First-principles data

Calculations on a free-standing 0.69 nm thick (110) film of PtAl (P213) (12 atomic layers, both faces Al-terminated and cut 0.65 Å above the next Al/Pt layer) with RPBE on rescaled r²SCAN geometries (remark: this method missed its lab check on elements' work functions) yield a WF of 4.50 eV.
Calculations on an adlayer of SiF on Si/Ti-terminated C54-TiSi2(131) (axes a < b < c) (1.11 nm² cell) with rev-vdW-DF2 yield a work function Φ at 3.6 nm⁻² of 5.67 eV, a Bader net charge per adsorbed species (mean) at 3.6/nm² of -0.26 e, a work function Φ at 5.4 nm⁻² of 6.06 eV, a Bader net charge per adsorbed species (mean) at 5.4/nm² of -0.22 e, a work function Φ at 7.2 nm⁻² of 6.35 eV and a Bader net charge per adsorbed species (mean) at 7.2/nm² of -0.17 e.
Calculations on an adlayer of cod on Rh(111) (1.01 nm² cell, cod: 1,5-cyclooctadiene) with rev-vdW-DF2 yield a work function Φ at 1.0 nm⁻² of 4.00 eV, a Bader net charge per adsorbed species (mean) at 1.0/nm² of -0.07 e, a work function Φ at 2.0 nm⁻² of 3.94 eV, a Bader net charge per adsorbed species (mean) at 2.0/nm² of -0.15 e, a work function Φ at 3.0 nm⁻² of 3.94 eV and a Bader net charge per adsorbed species (mean) at 3.0/nm² of -0.19 e.
With rev-vdW-DF2, we obtain for atomic chlorine adsorbed as a layer on Si-terminated NbSi$_{2}$(10$\bar{1}$2) (A = 1.53 nm²) (remark: the surface itself rearranges) a work function Φ at 11.1 nm⁻² of 5.41 eV and a Bader net charge per adsorbed species (mean) at 11.1/nm² of -0.66 e.
With r²SCAN+rVV10, we obtain for one Bi atom on suspended graphene bearing a triple-vacancy defect (as-landed position, N$_{sheet}$ = 69 with PBC) an electron work function at the surface on the atom's side of 4.34 eV.
With rev-vdW-DF2//r²SCAN+rVV10, we obtain for Cl/W(110) with 1.2 Cl atoms nm⁻² adsorbed on the originally clean surface (cell area 0.85 nm²) (remark: r2SCAN+rVV10 missed its lab check on level shifts) a φ of 4.84 eV and a work function change upon surface modification of -0.16 eV.
With r²SCAN, we obtain for a freestanding 1.17 nm (10$\bar{1}$0) film of elemental ruthenium (No. 194) (10-atomic-layer slab, Ru-terminated on both sides with an unrelaxed first interlayer spacing of 0.78 Å) (remark: this method missed its lab check on elements' work functions; magnetic here, unlike the bulk, perhaps spuriously) a WF of 4.77 eV.
Calculations on a pseudomorphic Mo overlayer on clean TiC(100) (2 ML coverage) with r²SCAN+rVV10 yield a work function (WF) of 4.13 eV, a minimum first-layer–substrate C distance of 2.08 Å, a Bader charge per atom in the first layer of 0.31 e, a magnitude of the Hirshfeld spin population N↑ − N↓ per atom in the top layer of 0.00 Bohr magnetons and an E$_{d}$ − E$_{F}$ of the surface layer of 0.20 eV.
Calculations on a freestanding 0.82 nm (110) film of ruthenium monosilicide (No. 221) (number of atomic layers N = 4) with r²SCAN (remark: this method missed its lab check on elements' work functions) yield a WF of 4.93 eV.
Calculations on H/Cu(110) with 8.4 H atoms nm⁻² adsorbed on the originally clean surface (cell area 0.72 nm²) with rev-vdW-DF2//r²SCAN+rVV10 (remark: r2SCAN+rVV10 missed its lab check on level shifts) yield a φ of 5.17 eV and a work function change upon surface modification of 0.44 eV.
Calculations on pseudomorphic Pb on Zr(0001) (1 monolayer) with r²SCAN+rVV10 (remark: the slab's magnetism may be an artefact) yield a work function (WF) of 4.52 eV, a minimum first-layer–substrate Zr distance of 3.31 Å and a magnitude of the Hirshfeld spin population N↑ − N↓ per atom in the top layer of 0.00 Bohr magnetons.
Calculations on initially bare Pt(110), after adsorbing 18.4 Cl per nm² (0.87 nm² cell) with RPBE//r²SCAN+rVV10 (remark: a rebuilt layer, which a real surface needn't reach; its electronic state is in doubt; r2SCAN+rVV10 missed its lab check on level shifts; r2SCAN+rVV10's magnetism here may be an artefact) yield a φ of 4.93 eV and a work function change upon surface modification of -0.18 eV.
Calculations on the NO* adlayer on ε-TaN(10$\bar{1}$1) (N termination) (A = 1.12 nm²) with rev-vdW-DF2 yield a work function Φ at 3.6 nm⁻² of 5.77 eV, a Bader net charge per adsorbed species (mean) at 3.6/nm² of -1.50 e, a work function Φ at 4.5 nm⁻² of 5.79 eV and a Bader net charge per adsorbed species (mean) at 4.5/nm² of -1.40 e.
Calculations on cyclopentadienyl on NiAl(110) with mixed Al–Ni termination (A = 1.64 nm²) with rev-vdW-DF2 (remark: lies above a mixture of thinner and denser layers in rev-vdW-DF2) yield a work function Φ at 3.7 nm⁻² of 3.99 eV and a Bader net charge per adsorbed species (mean) at 3.7/nm² of -0.64 e.
Calculations on an adlayer of NH on Si-terminated PtSi(011) (axes b < a < c) (A = 1.58 nm²) with rev-vdW-DF2 (remark: the surface itself rearranges) yield a work function Φ at 0.6 nm⁻² of 4.78 eV, a Bader net charge per adsorbed species (mean) at 0.6/nm² of -1.42 e, a work function Φ at 7.6 nm⁻² of 4.47 eV and a Bader net charge per adsorbed species (mean) at 7.6/nm² of -1.26 e.
With PBEsol on rescaled r²SCAN geometries, we obtain for a free-standing 0.45 nm diameter [111] nanowire of RhSi (P213) (10 atoms per repeat, as Rh5Si5) (remark: this method missed its lab check on elements' work functions; partly reconstructed from the ideal cut) a WF of 4.51 eV.